Q: What does r²SCAN give for Cu₃GaO₃ (space group P1)?
A: The maximum local moment m_max is 0.60 Bohr magnetons and the min(E_non-FM) − EFM is -41 meV per magnetic atom.